Computed values

At the HSE12s level, a LiO(0 0 1) slab [Pnma] (12.3 Å slab) shows an electron affinity (EA) of 1.02 eV.

According to vdW-DF3-opt2, a BaF₆Ti(112̄0) slab [R3̄m] (11.1 Å slab) has an electron affinity (EA) of 4.78 eV.